Simulation summary

A neutral Se vacancy in Cu2HgSiSe4 (Pmn21) (site 2a at 0 0.65 0.41, Se-rich) was studied in DFT-r2SCAN (remark: ends as Hg on Se's site beside a vacancy of Hg), where its formation energy equals 1.8 eV.
Cl_S in 1T-TiS2 (P-3m1) (under the most favorable growth conditions for the defect) was studied in r2SCAN+rVV10 with HSE06 band edges, where its formation energy with Fermi level at valence band top (charge +1) equals -0.37 eV and its formation energy with Fermi level at valence band top (charge 0) equals 0.25 eV.
Sb vacancy in K3Au3Sb2 (R-3m) was studied in r2SCAN+rVV10 with HSE06 band edges, where its transition level above valence band (+1/0) equals 1.38 eV and its transition level below conduction band (+1/0) equals 0.01 eV.
Within DFT-HSE06, YTlBr4 (C2/m) is found to have a calculated layer band gap of 3.69 eV.
Within DD-RSH-CAM, Ta_i in Ta3LaO9 (C2/m) is found to have a transition level above valence band (+5/+4) of 3.77 eV and a transition level below conduction band (+5/+4) of 1.16 eV.
Within DFT-HSE06, the (111) surface plane of VTaO4 (P2/c) (top layer O, then O and O, from the bulk band edges) is found to have an ionization energy of 6.7 eV.
Within DFT-HSE06, the (100) surface of C2H8Cl2CuN4 (C2/c) (ending in CuNCl over N, from the bulk band edges) is found to have an electron affinity of 4.4 eV.
Within r2SCAN with HSE06 band edges, C on P's site in MgP4 (P21/c) (site 4e at 0.25 0.21 0.75, in the growth that favours it most) is found to have a formation energy with Fermi level in mid gap of 2.10 eV.